Computed values

Compound & Space group & System & Functional & Remark & Result \\
\hline
monoclinic ZrO$_{2}$ & - & Mg$_\text{Zr}$ center, net spin moment: 1 μB for charge -1, 0 μB for charge -2 & DD-r2SCAN & one charge is never the lowest (negative U); the host also self-traps holes; from an extrapolated curve; such barriers missed their lab check, and real ones can be far lower & classical thermal barrier for hole capture from the 1D configuration-coordinate model, starting charge state -2 0.01 eV; Marcus activation energy for hole capture by the defect in charge state -2 0.00 eV \\
bare rutile GeO2(110) & - & etch step *OH + *OH → *O + H2O(g) (H2O forming from OH and a neighbouring OH; once the site has reacted with 2 HCl), 1.07 nm² cell & transition-state theory on rev-vdW-DF2//r2SCAN+rVV10 & not checked against measurements; sensitive to the slab's thickness; the initial surface may have a lower form; the products lie above the transition state & log10 of the barrier-crossing rate constant in s⁻¹ at 25 °C -19.6; log10 of the barrier-crossing rate constant in s⁻¹ at 250 °C -5.3; log10 of the barrier-crossing rate constant in s⁻¹ at 600 °C 2.3 \\
Al(CH$_{3}$)Cl$_{2}$ adsorbed on the Al/Cu-terminated (101) surface of θ-CuAl$_{2}$ & - & - & detailed balance with unit sticking on optB88-vdW//rev-vdW-DF2 & the same calculation in rev-vdW-DF2 missed its lab check on binding energies & log10 of the thermal desorption rate constant k$_{des}$ in s⁻¹ at 200 °C 2.3; log10 of the thermal desorption rate constant k$_{des}$ in s⁻¹ at 300 °C 4.8; log10 of the thermal desorption rate constant k$_{des}$ in s⁻¹ at 400 °C 6.5 \\
a-SiO$_{2}$ slab with a surface OH concentration of 4.1 per nm² & - & reaction (O)2SiHCl* + H2O → (O)2SiH(OH)* + HCl (co-reactant's ligand exchange; following O-H* + SiHCl3 → O-SiHCl2* + HCl and then O-H* + O-SiHCl2* → (O)2SiHCl* + HCl; the grafted Si is bonded to two O of the surface), computational cell spanning 1.45 nm^2 & r2SCAN+rVV10 & one patch of a glass that a learned potential made & change in outward dipole moment per cell from the pre-reaction to the post-reaction surface (any gaseous product removed) 0.05 e Å \\
pristine (0001) facet of Co & - & ordered monolayer of the carboxylic acid C7H5F9O2 (R-COOH → RCOO* + ½ H2, R = 1H,1H,2H,2H-perfluorohexyl), coverage 3.17 molecules nm⁻², 1 per surface cell & r2SCAN+rVV10 on rev-vdW-DF2 geometries & this kind of calculation missed its lab check; such changes were mostly too negative & overlayer-induced change in work function ΔW -0.31 eV \\
bixbyite In$_{2}$O$_{3}$ & Ia$\bar{3}$, #206 & N$_\text{O}$-Hf$_\text{In}$ complex, charge 0, on the In site with 6 O at 2.13 to 2.23 Å, atom: N with 1 Hf at 2.07 Å and 3 In at 2.13 to 2.20 Å, part of the defect & r²SCAN & - & N Bader charge q (ground state) -1.57 e \\
TiSi$_{2}$ & Fddd, #70 & K$_\text{Si}$ center, rich limits from the elemental reference phases or the onset of spontaneous vacancy formation, neglecting secondary compound phases & PBEsol on r2SCAN geometries & not checked against measurements & K impurity formation energy in the Ti-rich limit, referenced to bulk K 4.69 eV; K impurity formation energy in the Si-rich limit, referenced to bulk K 5.69 eV \\
gaseous Ru(Me-amd)2(NH2)2(CO) & - & Me-amd: N,N'-dimethylacetamidinate & PBE0-D3(BJ)//ωB97X-D3(BJ) & a species has a lower, rearranged form & S–T gap (E$_{triplet}$ − E$_{singlet}$) 9.8 kJ mol⁻¹ \\